Computed values

When rhombohedral ThPa3O8 in R-3m is calculated with r2SCAN meta-GGA, the interband ε2 averaged over 800–2500 nm is 8.8.
When tetragonal Ni9CuGa2 in P4/mmm is calculated with r2SCAN meta-GGA, the second-order elastic constant C11 is 267 GPa, the second-order elastic constant C12 is 172 GPa, the second-order elastic constant C13 is 171 GPa, the second-order elastic constant C33 is 270 GPa, the second-order elastic constant C44 is 126 GPa and the second-order elastic constant C66 is 128 GPa.
We ran r2SCAN meta-GGA on orthorhombic Hf3NiIr2Ga2Al in Amm2 and found that its mean atomic volume is 16 A^3/atom.
When tetragonal CaMg2Ag2 in I4/mmm is calculated with r2SCAN meta-GGA, the NN Ag–Ag separation is 2.71 Å, the dNN(Mg–Ag) is 2.79 Å and the dNN(Ca–Ag) is 3.33 Å.
When monoclinic La2Ru2Cu in C2/c is calculated with r2SCAN meta-GGA, the Re εr at 633 nm wavelength is 4.5 and the ε2 at 633 nm is 27.
We ran r2SCAN meta-GGA on hcp Cu in P63/mmc and found that its Re εr at 633 nm wavelength is -12 and its ε2 at 633 nm is 15.
When triclinic C20H12Cl2N2Pd in P-1 is calculated with r2SCAN meta-GGA, the Eg (r2SCAN, no SOC) is 2.15 eV.
When CsBiSeS in R3m is calculated with r2SCAN+rVV10, the effective mass of electrons is 0.24 m₀.
We ran r2SCAN meta-GGA on Sr3CaNi in Pm-3m and found that its average Sr Bader charge is 1.03 e, its average Ca Bader charge is -0.86 e and its average Ni Bader charge is -2.23 e.
When tetragonal Ta2Mn2Ir2GaAl in P-4m2 is calculated with r2SCAN meta-GGA, the mean atomic volume is 14 A^3/atom.
When cubic AgHf2S4 in Fd-3m is calculated with r2SCAN meta-GGA, the Im ε_inter at ħω = 0.5 eV is 3.7, the Im ε_inter at ħω = 0.75 eV is 1.4, the Im ε_inter at ħω = 1 eV is 1.8, the Im ε_inter at ħω = 1.25 eV is 2.6, the Im ε_inter at ħω = 1.5 eV is 0.88 and the Im ε_inter at ħω = 2 eV is 0.49.
When La4CoGa in C2/c is calculated with r2SCAN meta-GGA, the 5d-projected electron count per La site in the occupied bands is 2.3, the normalized first moment of the occupied La 5d projected density of states about EF is -1.37 eV, the 4f-projected electron count per La site in the occupied bands is 0.2, the normalized first moment of the occupied La 4f projected density of states about EF is -1.09 eV, the 3d-projected electron count per Co site in the occupied bands is 7.9 and the normalized first moment of the occupied Co 3d projected density of states about EF is -1.76 eV.
We ran HSE06 hybrid DFT on monoclinic Na2PmDyTe4 in P2/m (remark: 4f levels left out) and found that its computed energy gap is 1.7 eV.
We ran r2SCAN meta-GGA on rhombohedral SnBiP2 in R-3m and found that its fraction of daylight transmitted by a 10-nm-thick film is 7 %, its width of the photon-energy range with hyperbolic dispersion is 0.00 eV and its interband ε2 averaged over 800–2500 nm is 50.
We ran r2SCAN meta-GGA on cubic HfTiMnRh in F-43m and found that its Hf 5d contribution to N(EF) in states per eV per Hf atom is 0.15, its Ti 3d contribution to N(EF) in states per eV per Ti atom is 0.26, its Mn 3d contribution to N(EF) in states per eV per Mn atom is 0.20 and its Rh 4d contribution to N(EF) in states per eV per Rh atom is 0.19.
When rhombohedral Rb2HgV2O7 in R-3m is calculated with HSE06 hybrid DFT, the computed energy gap is 4.5 eV.
When LiVCl3 in C2/m is calculated with r2SCAN+U, the magnetic moment is 0.0 μB per atom.
We ran r2SCAN+U on monoclinic BaNiNpO6 in C2 and found that its mean atomic volume is 16 A^3/atom.
We ran r2SCAN meta-GGA on orthorhombic Sr2Sn3Ge in Pmm2 and found that its ΔEf is -0.5 eV per atom.
We ran r2SCAN meta-GGA on orthorhombic CaAg2SiS4 in I222 and found that its K/G is 3.41, its longitudinal elastic wave velocity (vl) is 4.09 km/s, its transverse sound velocity is 1.88 km/s, its average acoustic velocity is 2.12 km/s, its TD is 228 K and its minimum phonon thermal conductivity is 0.57 W m-1 K-1.
We ran r2SCAN meta-GGA on rhombohedral Rb2U3RuO12 in R-3m and found that its basal-plane hole effective mass is 2.8 m₀.
When tetragonal AgSn5Sb4 in I4/mmm is calculated with r2SCAN+rVV10, the dNN(Ag–Sn) is 2.86 Å and the dNN(Sn–Sb) is 3.02 Å.
When triclinic Mn3Se2S2 in P-1 is calculated with r2SCAN meta-GGA, the Mn 3d contribution to N(EF) in states per eV per Mn atom is 0.12, the Se 4p contribution to N(EF) in states per eV per Se atom is 0.19 and the S 3p contribution to N(EF) in states per eV per S atom is 0.098.
We ran r2SCAN meta-GGA on monoclinic TiCrSi4 in P2 and found that its average Bader volume per Ti atom is 9.2 Å3, its average Bader volume per Cr atom is 10.6 Å3 and its average Bader volume per Si atom is 14.3 Å3.